The reaction O(surface) + 2 HF(g) → 2 F(surface) + H2O(g) on α-quartz SiO2(0001) with 9.7 F per nm², after replacing 4.2 O per nm² by 2 F each (1.44 nm² cell) was studied in RPBE//r²SCAN+rVV10 (remark: not checked against measurements), where its average reaction energy from zero to this coverage equals -0.70 eV and its average reaction energy from 2.8 per nm² to this coverage equals -0.76 eV. The reaction OH(surface) + 1/2 Cl2(g) → Cl(surface) + 1/2 O2(g) + 1/2 H2(g) on Si(111), with one OH on each top Si atom, after replacing 0.9 OH per nm² by Cl (1.15 nm² cell) was studied in rev-vdW-DF2//r²SCAN+rVV10 (remark: r2SCAN+rVV10 missed its lab check on metals), where its average reaction energy from zero to this coverage equals 1.35 eV. Within rev-vdW-DF2//r²SCAN+rVV10, the reaction N(surface) + 3/2 Br2(g) → 3 Br(surface) + 1/2 N2(g) on initially bare GaN(10-10), after replacing 3.0 N per nm² by 3 Br each (simulation cell with a 0.99 nm² cross-section parallel to the surface) (remark: not checked against measurements; a rebuilt layer, which a real surface needn't reach) is found to have an average reaction energy from zero to this coverage of -4.12 eV. Within rev-vdW-DF2//r²SCAN+rVV10, the reaction S(g) → S(surface) on initially bare 4H-SiC(11-20) after adsorption of 0.9 S per nm² (simulation cell with a 1.07 nm² cross-section parallel to the surface) (remark: r2SCAN+rVV10 missed its lab check on metals) is found to have an average reaction energy from zero to this coverage of -4.65 eV. Within RPBE//r²SCAN+rVV10, the reaction 1/2 Cl2(g) → Cl(surface) on Cl-covered Pd(111) at a coverage of 7.6 Cl atoms/nm², starting from the clean surface (simulation cell with a 0.79 nm² cross-section parallel to the surface) (remark: r2SCAN+rVV10 missed its lab check; its electronic state is in doubt; r2SCAN+rVV10's magnetism here may be an artefact) is found to have an average reaction energy from zero to this coverage of -0.89 eV and an average reaction energy from 5.1 per nm² to this coverage of -0.20 eV. The reaction O(surface) + 2 HF(g) → 2 F(surface) + H2O(g) on originally bare rutile-type SnO2(110) slab with 1.6 O nm⁻² removed and 2 F added in place of each (simulation cell with a 1.29 nm² cross-section parallel to the surface) was studied in HSE06//r²SCAN+rVV10 (remark: not checked against measurements; sensitive to the slab's thickness), where its average reaction energy from zero to this coverage equals -1.97 eV and its average reaction energy from 0.8 per nm² to this coverage equals -2.03 eV. Within HSE06//r²SCAN+rVV10, the reaction Cl(surface) + HF(g) → F(surface) + HCl(g) on (2×1)-reconstructed Ge(100) with one Cl on every dimer atom after Cl→F exchange of 4.7 per nm² (simulation cell with a 1.28 nm² cross-section parallel to the surface) (remark: r2SCAN+rVV10 missed its lab check on metals) is found to have an average reaction energy from zero to this coverage of 0.33 eV and an average reaction energy from 3.1 per nm² to this coverage of 0.34 eV. The reaction O(surface) + 1/2 S2(g) → S(surface) + 1/2 O2(g) on initially bare rutile GeO2(110), after replacing 1.9 O per nm² by S (simulation cell with a 1.07 nm² cross-section parallel to the surface) was studied in HSE06//r²SCAN+rVV10 (remark: not checked against measurements; sensitive to the slab's thickness), where its average reaction energy from zero to this coverage equals 1.70 eV.